Simulation summary

compound, symmetry, case, method, mean distance from Ag to its 12 nearest neighbours [Å]
Pb2AgCuNi4, "Pmm2, no. 25", "superlattice, 1/1 stacking", r²SCAN, 2.813